Calculated properties

- Co<sub>4</sub>NiGa<sub>5</sub> (space group P4/mmm): r2SCAN + SOC orbital magnetic moment of nickel with spins along the b axis 0.006 μB
- Ca2MnPt3Ge4 (space group P-4m2): r2SCAN + SOC orbital moment of Mn for c-axis magnetisation 0.010 μB, μ<sub>orb</sub> of Mn (spins ∥ a) 0.012 μB
- CrV(PO<sub>4</sub>)<sub>2</sub>F<sub>2</sub> (space group P-1): r2SCAN + SOC Cr orbital moment for magnetization along [1 −0.14 −0.05] -0.028 μB, V orbital moment for magnetization along [1 −0.14 −0.05] -0.003 μB, Cr orbital moment for magnetization along [−0.15 1 −0.72] -0.029 μB, V orbital moment for magnetization along [−0.15 1 −0.72] -0.003 μB
- Fe5Pd (space group Cmmm): r2SCAN + SOC orbital moment of Pd for c-axis magnetisation 0.045 μB
- VFeCo4Ga2 (space group R-3m): r2SCAN + SOC orbital moment of Fe for c-axis magnetisation 0.049 μB, μ<sub>orb</sub> of Fe (spins ∥ a) 0.046 μB
- HfFe<sub>6</sub>Ga<sub>6</sub> (space group Immm): r2SCAN + SOC μ<sub>orb</sub> of Hf (spins ∥ a) -0.016 μB, orbital moment of Hf for c-axis magnetisation -0.023 μB
- RhPd<sub>5</sub>Pt<sub>4</sub> (space group C2/m): r2SCAN + SOC Rh orbital moment for magnetization along [0.70 0 1] 0.089 μB, Rh orbital moment for magnetization along [−0.36 0 1] 0.057 μB
- K<sub>2</sub>MnCl<sub>5</sub> (space group I4mm): r2SCAN + SOC orbital moment of Mn for c-axis magnetisation -0.007 μB, μ<sub>orb</sub> of Mn (spins ∥ a) 0.006 μB
- ScWMn4 (space group F-43m): r2SCAN + SOC orbital magnetic moment of manganese with spins along the b axis 0.018 μB, μ<sub>orb</sub> of Mn (spins ∥ a) 0.012 μB
- CoRh<sub>4</sub>ZnGa<sub>2</sub> (space group P4/mmm): r2SCAN + SOC orbital moment of Rh for c-axis magnetisation 0.016 μB, μ<sub>orb</sub> of Rh (spins ∥ a) 0.010 μB
- Zr3FeRh2 (space group P4/mmm): r2SCAN + SOC μ<sub>orb</sub> of Fe (spins ∥ a) 0.033 μB
- VRhPtZn (space group P4mm): r2SCAN + SOC μ<sub>orb</sub> of V (spins ∥ a) 0.018 μB
- MnVF5 (space group Immm): r2SCAN + SOC V orbital moment for magnetization along [−0.04 1 0] -0.037 μB
- RbFe(CO<sub>3</sub>)<sub>2</sub> (space group R-3): r2SCAN + SOC Fe orbital moment for magnetization along [−0.63 −0.90 1] 0.016 μB, Fe orbital moment for magnetization along [0 1 0.04] 0.015 μB
- MgFeGe<sub>4</sub> (space group I4/mcm): r2SCAN + SOC orbital moment of Fe for c-axis magnetisation 0.020 μB, μ<sub>orb</sub> of Fe (spins ∥ a) 0.044 μB
- Cr<sub>2</sub>Rh<sub>2</sub>N (space group R-3m): r2SCAN + SOC Cr orbital moment for magnetization along [0.50 1 0.05] 0.000 μB, Rh orbital moment for magnetization along [0.50 1 0.05] 0.014 μB, μ<sub>orb</sub> of Cr (spins ∥ a) 0.004 μB
- HfCo<sub>7</sub> (space group P4/mmm): r2SCAN + SOC orbital moment of Hf for c-axis magnetisation -0.030 μB, μ<sub>orb</sub> of Hf (spins ∥ a) -0.027 μB
- Fe<sub>5</sub>Pt<sub>6</sub>Ge (space group Immm): r2SCAN + SOC μ<sub>orb</sub> of Ge (spins ∥ a) -0.008 μB, orbital magnetic moment of germanium with spins along the b axis -0.006 μB
- La<sub>4</sub>Mn<sub>2</sub>As<sub>5</sub> (space group P-3m1): r2SCAN + SOC orbital moment of Mn for c-axis magnetisation 0.013 μB, μ<sub>orb</sub> of Mn (spins ∥ a) 0.019 μB
- VS<sub>2</sub> (vanadium disulfide) (space group R-3m): r2SCAN + SOC orbital moment of S for c-axis magnetisation 0.001 μB, μ<sub>orb</sub> of S (spins ∥ a) 0.002 μB
- Fe<sub>4</sub>Ni<sub>5</sub> (space group I4/mmm): r2SCAN + SOC orbital moment of Fe for c-axis magnetisation 0.056 μB, μ<sub>orb</sub> of Fe (spins ∥ a) 0.055 μB
- Co<sub>2</sub>Rh<sub>5</sub>Pt<sub>2</sub> (space group C2/m): r2SCAN + SOC orbital magnetic moment of platinum with spins along the b axis 0.041 μB, μ<sub>orb</sub> of Co (spins ∥ a) 0.074 μB, μ<sub>orb</sub> of Pt (spins ∥ a) 0.056 μB
- BaMnO<sub>2</sub>I (space group Cmcm): r2SCAN + SOC orbital moment of Mn for c-axis magnetisation 0.000 μB, orbital moment of I for c-axis magnetisation 0.005 μB
- YFe<sub>3</sub>CoB (space group P6/mmm): r2SCAN + SOC orbital moment of Fe for c-axis magnetisation 0.047 μB, μ<sub>orb</sub> of Fe (spins ∥ a) 0.045 μB
- Mg3CrI8 (space group C2/m): r2SCAN + SOC Cr orbital moment for magnetization along [0.16 0 1] 0.024 μB
- NiAs-type cobalt(II) selenide (space group P6<sub>3</sub>/mmc): r2SCAN + SOC orbital moment of Se for c-axis magnetisation 0.011 μB, μ<sub>orb</sub> of Se (spins ∥ a) 0.011 μB
- Co3Ni4Ir (space group C2/m): r2SCAN + SOC Ir orbital magnetic moment (spin quantization axis along [203]) 0.049 μB, Ir orbital moment for magnetization along [−0.04 0 1] 0.085 μB
- CrNi<sub>2</sub>Pd<sub>6</sub> (space group C2/m): r2SCAN + SOC orbital magnetic moment of chromium with spins along the b axis 0.023 μB, Cr orbital moment for magnetization along [0.61 0 1] 0.026 μB, Ni orbital moment for magnetization along [0.61 0 1] 0.079 μB
- Mn<sub>4</sub>SbSe<sub>8</sub> (space group R-3m): r2SCAN + SOC orbital moment of Sb for c-axis magnetisation -0.014 μB, μ<sub>orb</sub> of Sb (spins ∥ a) -0.013 μB
- FeSbO4 (space group Cmmm): r2SCAN + SOC Fe orbital moment for magnetization along [1 0.03 0] 0.015 μB, orbital moment of Fe for c-axis magnetisation 0.015 μB
- MnCuZn4 (space group P4/mmm): r2SCAN + SOC orbital moment of Mn for c-axis magnetisation 0.008 μB, μ<sub>orb</sub> of Mn (spins ∥ a) 0.008 μB
- Sr<sub>2</sub>MnPt<sub>3</sub>As<sub>4</sub> (space group P-4m2): r2SCAN + SOC orbital moment of Mn for c-axis magnetisation 0.000 μB, μ<sub>orb</sub> of Mn (spins ∥ a) 0.022 μB